Computed values

1. bare Ru(0001) surface, Cl atom (bonded to Al, and to Ru of the surface; one of 2 alike) of intact adsorbed AlMeCl2, coverage 0.99 per nm²: r2SCAN ΔSCF on r2SCAN+rVV10 geometries (remark: its lab check passed, but had no case like this; at best metastable, as a reacted form is lower) binding energy of the Cl 2p3/2 photoemission line (zero at the Fermi level, calibrated using one measured line) 198.65 eV
2. cadmium-doped wurtzite ZnO (25% of cation sites), (0001) film at -3% biaxial strain, one quasi-random Zn36Cd12O48 cell, uniform polarization reversal through the layered hexagonal structure: r2SCAN+rVV10 (remark: this method missed its lab check; real films switch at far lower fields) forward-switching intrinsic E_c, from the steepest gradient of the energy–polarization path 44.6 MV/cm, intrinsic coercive field for backward switching, from the steepest slope of the energy path 45.3 MV/cm
3. β-gallium oxide (space group C2/m, #12), sulfur–vacancy complex (S_O–Vac_O), in the lowest form on its migration path: r2SCAN (remark: a rival form or path lies close; not checked against measurements) defect relaxation volume for q = 0 6.9 Å3
4. SF6 adsorbate on a clean wurtzite ZnO(10-10) slab, coverage 0.75 per nm², intact: r2SCAN+rVV10 (remark: not checked against measurements) electronic adsorption energy ΔE_ads, exothermic negative -0.39 eV
5. amorphous InGaZnO4 of low density (4.75 g/cm³), In atom (with a share of the trapped electrons; neighbours O at 2.12, 2.17 and 2.22 Å; H at 2.22 Å; nearest metal In at 2.92 Å; 1.65 Å from the defect) at an O vacancy holding one H (charge -1; as H on metal; the missing O was bonded to 3 In; nearest metals In at 1.7 Å, In at 1.7 Å, In at 2.2 Å, Zn at 3.1 Å and Zn at 3.3 Å): r2SCAN (remark: not checked against measurements; a learned potential made the glass; it may ionize in a larger cell; metals trap two of the electrons, and in HSE06 such forms are almost never as stable as charge +1; without the cell's charged background, about 0.2 eV higher per unit of positive charge; with the core hole its sign may differ) In 1s XPS binding energy shift (initial-state approximation) referenced to the mean of all In sites in the defect-free film -0.13 eV, In 1s BE shift (initial state only, same atom, defective minus pristine) 0.27 eV
6. O migration along the Σ5 (210)[001] symmetric tilt grain boundary in fcc Au: RPBE (remark: the same calculation in r2SCAN missed its lab check) barrier to interstitial diffusion of O along [001] 0.26 eV, barrier to interstitial diffusion of O along [1-20] 0.34 eV
7. wurtzite BeO (space group P63mc), F on O's site, net spin 0 μB at charge -1 and 1 μB at charge -2: DD-r2SCAN + one-dimensional multiphonon theory with HSE06 coupling (remark: one charge is never the lowest (negative U); such values missed their lab check badly, and real capture can be far faster) direct multiphonon electron capture cross-section at room temperature, charge state -1 2.2e-19 cm²
8. hydroxylated (-111) face of monoclinic-phase ZrO2 with bridge-bonded OH at an areal density of 4.5 nm⁻², band of the Hf-O stretch of O bonded to Hf and Zr (one mode per cell) at the reacting site after the step O-HfCl3* + H2O → O-HfCl2(OH)* + HCl (earlier: HfCl4 binds at O-H and loses Cl as HCl), 1.3 nm² cell: r2SCAN+rVV10 (remark: such values missed their lab check in r2SCAN+rVV10; the product may have lower forms) harmonic normal-mode frequency 712 cm^-1
9. reaction Al(MeCp)(CH3)2* → Al(MeCp)(CH3)* + CH3* on Al-terminated D023-ZrAl3(110): r2SCAN+rVV10//rev-vdW-DF2 (remark: this method puts whole depositions too far uphill) reaction energy at infinite separation of the adsorbed species 0.01 eV
10. O-vacancy defect near the interface between Al2SiO5 and GaN(0001), 0.8 Å into the amorphous Al2SiO5 from interface 1, the Ga face, (0001), of GaN against Al2SiO5, at a site bonded to 2 Al + 1 Ga, Fermi level at the VBM of GaN, against O2 molecules: HSE06 (remark: one site in one model; not checked against measurements) E^f (q = +1) 2.39 eV, E^f (q = 0) 5.13 eV
11. gaseous Pt(NH2), name: amidoplatinum: ωB97M-V//ωB97X-D3(BJ) (remark: not checked against measurements) adiabatic EA 1.35 eV
12. hydroxyl-covered monoclinic HfO2(-111) with OH densities of 2.3 nm⁻² (terminal) and 2.3 nm⁻² (bridging), surface Hf atom (bonded to 7 O, and to N of the adsorbate; 1.8 Å below the adsorbate-free surface's top heavy atom) beside intact adsorbed NH, coverage 0.76 per nm²: PBEsol ΔSCF on r2SCAN+rVV10 geometries (remark: its lab check passed, but had no case like this; its calibration, in a metal, may not carry over; less sure for a transition metal in a compound) Hf 4f7/2 core-level binding energy (CLBE, from the surface's pre-adsorption vacuum level, aligned to one measured peak) 21.07 eV
13. TaOFCl monolayer adopting the NbOI2 structure, bridging Cl and F alternating, metals dimerized across Cl, in a form with no polar shift, on the polar form's lattice: LDA (remark: not checked against measurements; it has no polar well) relative energy (polar phase set to zero) 0.0 meV per 8-atom cell
14. amorphous In-Zn-O with In:Zn = 5:1, In atom (bonded to 5 O; 3.86 Å from the defect) at an O vacancy holding two H (charge +2; as one H on metal and a hydroxyl; the missing O was bonded to 3 In; nearest metals In at 2.0 Å, In at 2.3 Å, In at 2.7 Å, Zn at 2.8 Å and In at 3.5 Å): r2SCAN (remark: such values missed their lab check, which had only other elements; a learned potential made the glass) ¹¹⁵In NMR quadrupolar coupling parameter C_Q 127 MHz, asymmetry parameter of the nuclear quadrupole interaction 0.71
15. 4H-silicon carbide, ruthenium interstitial (Ru_i), net spin 1 μB at charge +1 and 0 μB at charge 0, in a metastable form at charge +1: HISS (remark: one charge is never the lowest (negative U); such values missed their lab check) vertical transition energy for radiative electron capture, initial charge state +1 1.29 eV, vertical photoionization energy for electron emission from charge state 0 2.27 eV, vertical emission energy for radiative hole capture at charge state 0 1.41 eV, vertical excitation energy from the VBM to the defect level, initial charge state +1 2.39 eV
16. surface reaction AlH2Br_ads → AlH2_ads + Br_ads on single-crystal W(110): rev-vdW-DF2 (remark: this method puts whole depositions too far uphill) reaction energy at infinite separation of the adsorbed species -0.19 eV